compound & system & method & remark & smallest bond length d(Ru–H) [Å] & largest bond length d(Ru–H) [Å] & minimum Ru–Ru bond length [Å] & upper end of the Ru–Ru bond-length range [Å] & Ru–Br bond length to the adsorbate [Å] \\
\hline
H_fcc/Ru(0001) at θ_H = 1 & surface Ru atom (bonded to 2 H and 9 Ru, and to Br of the adsorbate; level with the adsorbate-free surface's top heavy atom; one of 3 alike) beside reacted Br2 (split into 2 × Br (on Ru)), coverage 0.99 per nm² & r2SCAN+rVV10 & other products may be lower & 1.88 & 1.89 & 2.61 & 2.76 & 2.57 \\